DFT results

When the band of the bend of SiH bonded to two Si (mixed with the bend of H bonded to two Si; the lower in wavenumber of 2 such; one mode per cell) at the reacting site after the step Cl* + H* → HCl(g) (with both atoms from the first of two neighbouring top atoms that aren't dimerised (SiH-Cl and SiH-H); each site atom also has an outer H) on otherwise H-covered Si(001)-2×1 (2.4 nm² cell) is calculated with PBEsol (remark: not checked against measurements; the product may have lower forms), the IR intensity per cell with the field normal to the surface is 0.1 km/mol.

We ran rev-vdW-DF2 on the band of the Si-O stretch of OH bonded to Si (mixed with the motion of the slab's own bonds; the lower in wavenumber of 2 such; one mode per cell) at the reacting site after the step O-H* + Mo(NtBu)2(NMe2)2 → O-Mo(NtBu)2(NMe2)* + HNMe2 on α-cristobalite SiO2(101) with 4.9 single silanols per nm² (1.6 nm² cell) (remark: not checked against measurements; the product may have lower forms) and found that its IR intensity per cell with the field normal to the surface is 19 km/mol.